DFT results

Calculations on the Ge_{La}-O_{i} complex in hexagonal La2O3 (charge +2, spin 1/2, about C1 symmetry, nucleus: La with 8 O at 2.31 to 3.20 Å, 2.58 Å from the atom with the most spin) with PBEsol on HSE06 geometries (remark: the isotropic part lacks core polarization) yield an isotropic part of the ¹³⁹La hyperfine tensor of -9.39 MHz and a lanthanum-139 axial hyperfine parameter b (with A∥ = a + 2b) of 2.11 MHz.
Calculations on La on Hf's site next to a vacancy of O in HfZrO4 [Pc] (polar orthorhombic phase, Hf and Zr in alternate (001) planes, charge 0, spin 1/2, on the O site with 2 Hf and 1 Zr at a mean 2.11 Å, about C1 symmetry, nucleus: La with 7 O at 2.30 to 2.82 Å, part of the defect, 3.7 Å from the atom with the most spin) with DD-PBE0 on HSE06 geometries (remark: the isotropic part lacks core polarization) yield an isotropic part of the ¹³⁹La hyperfine tensor of 364 MHz and a lanthanum-139 axial hyperfine parameter b (with A∥ = a + 2b) of 42.4 MHz.
Calculations on the La_{Al}-Zn_{Al} complex in α-Al2O3 (charge 0, spin 1/2, about C1 symmetry, nucleus: La with 10 O at 2.14 to 3.00 Å, part of the defect, 4.12 Å from the atom with the most spin) with DD-PBE0 on HSE06 geometries (remark: the isotropic part lacks core polarization) yield an isotropic part of the ¹³⁹La hyperfine tensor of 61.4 MHz and a lanthanum-139 axial hyperfine parameter b (with A∥ = a + 2b) of 37.3 MHz.
Calculations on La on Zr's site next to a vacancy of O in ZrSiO4 [I41/amd] (charge +2, spin 1/2, about C1 symmetry, nucleus: La with 7 O at 2.28 to 2.44 Å, part of the defect, 4.85 Å from the atom with the most spin) with r²SCAN on HSE06 geometries (remark: the defect's images may have set the spin's place; the isotropic part lacks core polarization) yield an isotropic part of the ¹³⁹La hyperfine tensor of 18.7 MHz and a lanthanum-139 axial hyperfine parameter b (with A∥ = a + 2b) of 12.1 MHz.
Calculations on La on Hf's site next to P on Si's site in HfSiO4 [I41/amd] (charge +1, spin 1/2, about C2v symmetry, nucleus: La with 8 O at 2.29 to 2.49 Å, part of the defect, 2.43 Å from the atom with the most spin) with HSE06 (remark: the isotropic part lacks core polarization) yield an isotropic part of the ¹³⁹La hyperfine tensor of -73.2 MHz and a lanthanum-139 axial hyperfine parameter b (with A∥ = a + 2b) of 104 MHz.
With PBEsol on HSE06 geometries, we obtain for La_{Hf} in HfO2 [Pca21] (charge +2, spin 3/2, about C1 symmetry, nucleus: La with 8 O at 2.28 to 2.95 Å, part of the defect, 4.67 Å from the atom with the most spin) (remark: a lower, rearranged state exists; the ground state is unsure; the defect's images may have set the spin's place; the electron may be partly the host's own; the isotropic part lacks core polarization) an isotropic part of the ¹³⁹La hyperfine tensor of 26.4 MHz and a lanthanum-139 axial hyperfine parameter b (with A∥ = a + 2b) of 14.8 MHz.
With DD-PBE0 on HSE06 geometries, we obtain for the La_{Zr}-La_{Zr} complex in monoclinic ZrO2 [P21/c] (charge -1, spin 1/2, about C1 symmetry, nucleus: La with 7 O at 2.25 to 2.44 Å, part of the defect, 4.38 Å from the atom with the most spin) (remark: this charge is never the stable one; the isotropic part lacks core polarization) an isotropic part of the ¹³⁹La hyperfine tensor of 9.69 MHz and a lanthanum-139 axial hyperfine parameter b (with A∥ = a + 2b) of 3.48 MHz.